Simulation summary

Calculations on Sn on Si's site in amorphous SiO2 (mean over sites) with HSE (remark: this method missed its lab check; a learned potential made the glass; HSE06 spreads holes too much in silica) yield a vertical charge transition level above the VBM, charge +1 to 0 of 1.77 eV, an EC − Et, vertical transition +1 → 0 of 5.72 eV, a vertical charge transition level above the VBM, charge 0 to -1 of 7.37 eV, an EC − Et, vertical transition 0 → -1 of 0.12 eV, a vertical charge transition level above the VBM, charge -1 to 0 of 3.62 eV and an EC − Et, vertical transition -1 → 0 of 3.87 eV.
With r²SCAN+rVV10, we obtain for a-Ta-Ba-O (cation ratio Ta:Ba = 60:40) (remark: a learned potential made the glass) a mass density ρm of 6.72 g cm⁻³.
Calculations on a-SiC₆.₅N₀.₈₃₃ (mass density 2.851 g cm⁻³) with r²SCAN+rVV10 (remark: a learned potential made the glass; the alloy has partly unmixed) yield a pressure of 7.3 GPa.
Calculations on amorphous W/In-doped ZnO (15 cation % W and 7 cation % In) with r²SCAN+rVV10 (remark: a learned potential made the glass) yield a high-frequency relative permittivity (ε∞) of 4.27 and a zero-frequency dielectric constant of 15.8.
Calculations on a-La-Ti-Si-O (cation ratio La:Ti:Si = 53:33:14) with r²SCAN+rVV10 (remark: a learned potential made the glass) yield an average BEC of La of 4.21 e, an average BEC of O of -2.36 e, an average BEC of Si of 3.28 e and an average BEC of Ti of 4.25 e.
Calculations on a-Hf-Mg-La-O (cation ratio Hf:Mg:La = 55:40:5) with r²SCAN+rVV10 (remark: a learned potential made the glass) yield a harmonic specific heat at 500 K of 0.410 kJ/(kg K) and a harmonic specific heat at 600 K of 0.424 kJ/(kg K).
With r²SCAN+rVV10, we obtain for amorphous germanium-selenium (34 at.% Ge and 66 at.% Se) (remark: a learned potential made the glass; this method failed its lab check; its conductivities tend to be low) a thermal conductivity (Allen-Feldman, 300 K) of 0.161 W m-1 K-1 and a thermal diffusivity coefficient at 300 K of 0.125 mm²/s.
Calculations on a-SiC₀.₁₇₆N₀.₁₇₆ (mass density 2.398 g cm⁻³) with r²SCAN+rVV10 (remark: a learned potential made the glass) yield a pressure of -4.7 GPa.